Calculated properties

HfTaB4 in P6/mmm, #191; GAM; D(E) averaged from about 0.4 eV below to about 0.4 eV above E_F: 0.228 states/eV per atom
LaYBi2 in R-3m, neutral Y-on-La antisite, 28-atom cell, from the pure elements; hybrid DFT (HSE06) (remark: doubtful: it includes the strain energy of another functional's geometry); ΔE_f: 0.4 eV
LaRuSbO6 in P312, #149; hybrid DFT (HSE06); calculated energy band gap: 1.6 eV
Ta3CrAl2C2 in P3m1, neutral Ta vacancy (site 2 of 3), 32-atom cell; BEEF-vdW; D(E) averaged from about 0.4 eV below to about 0.4 eV above E_F: 0.476 states/eV per atom
Ba4SrGaAl5 in P-6m2, #187, neutral v(Al) center (6-fold site), 33-atom supercell, referenced to the pure elements; DFT (r2SCAN); ΔE_f: 1.4 eV
Sc6RuCo in I4/mmm, #139; DFT (PBEsol); D(E) averaged from about 0.2 eV below to about 0.2 eV above E_F: 1.326 states/eV per atom; near-E_F spin polarization: 7.08 %; shear modulus (VRH average): 28.80 GPa; VRH Young's modulus: 76.53 GPa; C11: 109.5 GPa; C12: 75.01 GPa
(100)-oriented ordered Sn0.25Ge0.75 surface in P2/m, #10, 20.5 Å thick hydrogen-passivated film; r²SCAN+rVV10 (remark: doubtful: a label or description may not fit the structure that was computed); E_vac − E_F: 4.4 eV
ordered Sr0.2Ca0.8O in C2/m, #12; HISS; calculated widest DOS gap near the Fermi level E_F: 6.013 eV; calculated ε(lowest unoccupied) − ε(highest occupied): 6.013 eV
Sr2CuO2Cl in R-3m, #166, neutral v(Cl) center, 24-atom supercell; TASK; total magnetization of the cell: 0.999 μ_B; maximum site-projected spin moment: 0.014 μ_B
(100)-oriented SrPdAgSi2 surface in I-4m2, #119, 8.7 Å thick film; DFT (PBEsol); surface energy σ: 1.1 J m-2
(10-10)-oriented Ta2AlC MAX phase surface, 5.3 Å thick film; PET-OMat-S (machine-learned potential); surface energy σ: 2.6 J m-2
(101)-oriented Hf4NiSn surface in P4/mcc, #124, 8.4 Å thick film; optB86b-vdW (remark: doubtful: it includes the strain energy of another functional's geometry); surface energy σ: 1.8 J m-2